First-principles data

Cs2Na2Tl2BiSb in Pm by PET-MAD-S 1.6 (machine-learned potential) -> mixing enthalpy with respect to R3m CsNaTlBi and R3m CsNaTlSb -0.041 meV atom⁻¹